Computed values

HISS gives PdRhV6 (Pm-3) a N(E) within ~0.4 eV of EF of 0.686 states/eV per atom.

r2SCAN predicts that bismuth substituting for germanium (Bi_{Ge}) in CuAl2-type FeGe2 (on 1 of 16 sublattice sites) has a N(E) within ~0.4 eV of EF of 0.417 states/eV per atom, a near-EF spin polarization of -5.37 %, a net spin magnetisation per cell of 14.7 μB and a largest on-site spin moment of 2.156 μB.

HSEsol gives Ti2W5 (R-3m) a N(E) within ~0.4 eV of EF of 0.658 states/eV per atom.

HISS predicts that a neutral aluminum vacancy (V_{Al}) in ordered Zr3In0.5Al0.5 (Pm-3) (32-atom supercell) has a N(E) within ~0.4 eV of EF of 0.879 states/eV per atom.

optB86b-vdW predicts that tellurium substituting for bismuth (Te_{Bi}) (site 3 of 3) in Bi3SbY4 (P2/c) (dopant: Te, 16.7%) has a N(E) within ~0.4 eV of EF of 0.231 states/eV per atom.

HSE06 predicts that cadmium substituting for magnesium (Cd_{Mg}) in Ga9Mg2Zn (P4/mmm) (on 1 of 4 sublattice sites) has a N(E) within ~0.4 eV of EF of 0.323 states/eV per atom.

LDA predicts that a neutral tin vacancy (V_{Sn}) in ScSnZn (Pnma) (24-atom supercell) has a N(E) within ~0.4 eV of EF of 0.578 states/eV per atom.

r2SCAN gives lithium substituting for palladium (Li_{Pd}) in BMgPdRh2 (P2/m) (on 1 of 6 sublattice sites) a N(E) within ~0.4 eV of EF of 0.669 states/eV per atom.

r2SCAN gives a neutral arsenic vacancy (V_{As}) in AsLa2Pd (Cmcm) (32-atom supercell) a N(E) within ~0.4 eV of EF of 0.704 states/eV per atom.

HSE06 predicts that a neutral hydrogen interstitial (H_{i}) in Cu2MgSi2Sr (P-3m1) (24-atom supercell) has a N(E) within ~0.4 eV of EF of 0.302 states/eV per atom.

optB88-vdW predicts that Co3Cu4 (R-3m) has a N(E) within ~0.4 eV of EF of 0.923 states/eV per atom, a near-EF spin polarization of -59.79 % and a largest on-site spin moment of 1.526 μB.

r2SCAN predicts that a neutral copper interstitial (Cu_{i}) in ordered Sn0.5Ge0.5 (P-4m2) (32-atom supercell) has a N(E) within ~0.4 eV of EF of 0.130 states/eV per atom.

r2SCAN+rVV10 predicts that nickel substituting for cobalt (Ni_{Co}) in Co2Ti2Y (I4/mmm) (on 1 of 10 sublattice sites) has a N(E) within ~0.4 eV of EF of 0.751 states/eV per atom.

r2SCAN+rVV10 predicts that germanium substituting for aluminum (Ge_{Al}) in AlO6ScV2 (R3) (on 1 of 4 sublattice sites) (remark: doubtful: the average over energy may be far from the value at the Fermi level itself, and can even change the other way) has a N(E) within ~0.4 eV of EF of 0.245 states/eV per atom.

HSE06 gives tin substituting for arsenic (Sn_{As}) (site 2 of 3) in As4Ca2Ni3Ti (C222) (on 1 of 12 sublattice sites) a N(E) within ~0.4 eV of EF of 0.328 states/eV per atom.

LDA gives a neutral copper self-interstitial (Cu_{i}) in AlCaCu (I4/mmm) (30-atom supercell) a N(E) within ~0.4 eV of EF of 0.400 states/eV per atom.

PBEsol gives Ga4MgYb (P-6m2) (remark: doubtful) a N(E) within ~0.4 eV of EF of 1.174 states/eV per atom.

r2SCAN gives a neutral titanium vacancy (V_{Ti}) in SnTi3 (Pm-3n) (32-atom supercell) a N(E) within ~0.4 eV of EF of 1.366 states/eV per atom.

r2SCAN+SOC gives La3ScY12 (P4/mmm) a N(E) within ~0.4 eV of EF of 1.613 states/eV per atom.

PBEsol predicts that iridium substituting for cobalt (Ir_{Co}) (site 1 of 3) in Co6Pd (R-3m) (dopant: Ir, 16.7%) has a N(E) within ~0.4 eV of EF of 1.209 states/eV per atom, a near-EF spin polarization of -45.02 %, a net spin magnetisation per cell of 9.003 μB and a largest on-site spin moment of 1.808 μB.

PBEsol gives CuMgP (P6_3/mmc) a N(E) within ~0.4 eV of EF of 0.124 states/eV per atom.

r2SCAN+SOC gives ordered La2AsTe0.5S0.5 (Imma) a N(E) within ~0.4 eV of EF of 0.417 states/eV per atom.

r2SCAN gives arsenic substituting for germanium (As_{Ge}) (next to 2 Ge and 8 Ti) in Ge3TaTi4 (C2/c) (on 1 of 12 sublattice sites) a N(E) within ~0.4 eV of EF of 0.742 states/eV per atom.

LDA predicts that a neutral Mn-on-Zn antisite in TaMn4Zn (F-43m) (24-atom cell) (remark: doubtful) has a N(E) within ~0.4 eV of EF of 1.246 states/eV per atom, a near-EF spin polarization of -0.70 %, a net spin magnetisation per cell of 2.491 μB and a largest on-site spin moment of 2.418 μB.

HSE06 predicts that silver substituting for iridium (Ag_{Ir}) in CuIr4 (I4/m) (dopant: Ag, 25%) has a N(E) within ~0.4 eV of EF of 0.679 states/eV per atom.

MS-PBEl gives zinc substituting for copper (Zn_{Cu}) (site 2 of 5) in Cu10SrZr (Pmmm) (on 1 of 20 sublattice sites) a N(E) within ~0.4 eV of EF of 0.529 states/eV per atom.

N12 gives Al2BaPdPt (Cmme) a N(E) within ~0.4 eV of EF of 0.586 states/eV per atom.

PBEsol gives NiPd5C2 (C2) a N(E) within ~0.4 eV of EF of 0.447 states/eV per atom and a mixing enthalpy with respect to R-3c Ni3C and R-3c Pd3C of 26.32 meV per atom.

HSE06 gives a neutral boron interstitial (B_{i}) in AsS2Y3 (Immm) (30-atom supercell) a N(E) within ~0.4 eV of EF of 0.303 states/eV per atom.

r2SCAN+D3(BJ)-ATM gives Ca2In8Ga (P4/mmm) a N(E) within ~0.4 eV of EF of 0.432 states/eV per atom.

r2SCAN gives a neutral Si vacancy (site 3 of 5) in Ru8GeSi7 (P4/mmm) (32-atom cell) a N(E) within ~0.4 eV of EF of 0.236 states/eV per atom.

rVV10 gives a neutral scandium self-interstitial (Sc_{i}) in Hf3ScTe8 (C2/m) (24-atom supercell) a N(E) within ~0.4 eV of EF of 0.289 states/eV per atom.